DFT results

Formula; Symmetry; System; Theory; Surface energy [J/m^2]
Ag2CdSiTe3Se; Cm; (001) surface; r2SCAN+rVV10; 0.35